Calculated properties

At the DFT-r2SCAN level, a neutral La monovacancy (next to 4 As and 2 Se) in monoclinic La4As3Se [P2/c, monoclinic] (simulation box of 32 atoms) shows an average nearest-neighbor outward relaxation at the defect site of 0.069 Å and a largest displacement of a host atom of 0.088 Å.
According to DFT (LDA), a neutral interstitial H atom in orthorhombic Al2AsSb [Pmm2, orthorhombic] (48-atom cell, μi = μi(pure element)) (remark: doubtful: it includes the strain energy of another functional's geometry) has a formation energy E_f of 0.93 eV.
According to DFT-r2SCAN, tetragonal YNi4P2(001) surface [P42/mnm, tetragonal] (slab thickness = 7.1 Å) has an avg. NN distance rNN of 2.300 Å, a film thickness t from the outermost nuclear positions of 5.580 Å and a separation of the closest pair of atoms of 2.182 Å.
According to DFT-r2SCAN, Mn3Fe2Co2 [R-3m] has a formation energy from the elements of 0.54 eV/atom.
According to DFT-r2SCAN, the neutral Hf self-interstitial in hexagonal BaHfAs2 [P63/mmc, hexagonal] (32-atom cell, μi = μi(pure element)) has a formation energy E_f of 2.02 eV.
At the DFT-PBEsol level, tetragonal Ca4Pd2N(100) surface [I4/mmm, tetragonal] (slab thickness = 7.0 Å) (remark: doubtful: the k-mesh, or the interpolation on it, may be too coarse) shows a density of states within about 0.2 eV of the Fermi energy of 0.360 states/eV per atom.
At the DFT-PBEsol level, the (001) surface of MnCo2 [Cmcm] (5.8 Å film) (remark: doubtful) shows an avg. NN distance rNN of 2.376 Å, a film thickness t from the outermost nuclear positions of 3.861 Å and a separation of the closest pair of atoms of 2.367 Å.
At the N12 level, In incorporated on the Al sublattice in triclinic Ag5Al2 [P-1, triclinic] (1-in-8 replacement) shows a density of states within about 0.4 eV of the Fermi energy of 0.279 states/eV per atom.
At the TPSS level, monoclinic TaSi2C3 [Cm, monoclinic] shows a density of states within about 0.4 eV of the Fermi energy of 0.269 states/eV per atom.
According to DFT-PBEsol, a neutral O monovacancy (site 1 of 2) in monoclinic Sr5AgO6 [C2/m, monoclinic] (36-atom cell, μi = μi(pure element)) has a formation energy E_f of 2.18 eV.
At the DFT (LDA) level, orthorhombic WCoPt(010) surface [Imm2, orthorhombic] (slab thickness = 9.2 Å) shows a density of states within about 0.2 eV of the Fermi energy of 1.196 states/eV per atom, a spin polarisation near the Fermi level of -23.23 % and a largest single-site spin moment (m_max) of 1.388 μ_B.
At the OFR2 level, Fe substituting for Pd in MoSi2-type Ti2Pd [I4/mmm] (1 in 9) shows a density of states within about 0.4 eV of the Fermi energy of 0.767 states/eV per atom.
According to DFT (LDA), a neutral Ge monovacancy (3-fold site) in triclinic Ge2SbSe3 [P-1, triclinic] (36-atom cell, μi = μi(pure element)) (remark: doubtful: it includes the strain energy of another functional's geometry) has a formation energy E_f of 1.23 eV.
At the DFT-r2SCAN level, a neutral Ti vacancy (next to 6 Ag and 8 Ti) in Ti3Ag4 [I4/mmm] (35-atom cell, Ag-rich) (remark: doubtful) shows a formation energy E_f of 2.47 eV.
At the DFT-r2SCAN level, tetragonal IrRh4(110) surface [I4/m, tetragonal] (slab thickness = 4.2 Å) shows a surface energy γ of 2.85 J/m².
At the DFT-HSE06 level, tetragonal Au9Ag2Sn [P4/mmm, tetragonal] shows a density of states within about 0.4 eV of the Fermi energy of 0.276 states/eV per atom.